First-principles data

Task: estimate the vdW-DF2 result for Zr(NMe2)4 adsorbed on W(110), with half a layer of O in threefold hollows (2×1) (coverage 0.88 per nm², intact) (remark: partly dissociated, with a bond stretched by over 18%).
Answer: minimum Zr-O distance between adsorbate Zr and surface O 2.29 angstrom

Q: What does r²SCAN+rVV10 give for ZrCp(NMe2)3 adsorbed on Ir(111), with a quarter layer of O in fcc hollows (2×2) (associative (non-dissociative) adsorption at 0.98 nm⁻²)?
A: The minimum Zr-O distance between adsorbate Zr and surface O is 2.29 angstrom, the minimum H-Ir distance between adsorbate H and surface Ir is 1.72 angstrom, the largest change in C-H bond length on adsorption is 0.187 angstrom, the largest change in Zr-N bond length on adsorption is 0.164 angstrom and the largest change in C-N bond length on adsorption is -0.096 angstrom.

Q: What does r²SCAN+rVV10 give for ZrCp(NMe2)3 adsorbed on bare anatase TiO2(101) (associative (non-dissociative) adsorption at 0.52 nm⁻²)?
A: The minimum Zr-O distance between adsorbate Zr and surface O is 2.35 angstrom, the minimum N-Ti distance between adsorbate N and surface Ti is 2.08 angstrom, the largest change in Zr-N bond length on adsorption is 0.335 angstrom, the largest change in Zr-C bond length on adsorption is 0.083 angstrom and the largest change in C-N bond length on adsorption is 0.029 angstrom.

Task: estimate the r²SCAN+rVV10 result for adsorbed ZrCl$_4$ on a dried amorphous SiO$_2$ surface having strained, exposed Si atoms and 1.4 free OH groups per nm² (associative (non-dissociative) adsorption at 0.69 nm⁻²) (remark: one small patch, and a learned potential made the glass; the surface is metastable, as it has a lower form; at best metastable, as a reacted form is lower in r2SCAN+rVV10).
Answer: minimum Zr-O distance between adsorbate Zr and surface O 2.35 angstrom and largest change in Zr-Cl bond length on adsorption 0.066 angstrom

Task: estimate the r²SCAN+rVV10 result for Zr(NEtMe)4 adsorbed on amorphous InGaZnO4 with 6.9 OH per nm² (associative (non-dissociative) adsorption at 0.43 nm⁻²) (remark: one small patch, and a learned potential made the glass; the surface is metastable, as it has a lower form; at best metastable, as a reacted form is lower in r2SCAN+rVV10).
Answer: minimum Zr-O distance between adsorbate Zr and surface O 2.22 angstrom, minimum N-Ga distance between adsorbate N and surface Ga 2.00 angstrom, smallest H-acceptor separation among surface-donated O-H···N hydrogen bonds 2.33 angstrom, largest change in Zr-N bond length on adsorption 0.260 angstrom and largest change in C-N bond length on adsorption 0.032 angstrom

Task: estimate the rev-vdW-DF2 result for ZrCp(NMe2)3 adsorbed on Mo(110), with half a layer of O in threefold hollows (2×1) (associative (non-dissociative) adsorption at 0.89 nm⁻²) (remark: at best metastable, as a reacted form is lower in r2SCAN+rVV10).
Answer: minimum Zr-O distance between adsorbate Zr and surface O 2.18 angstrom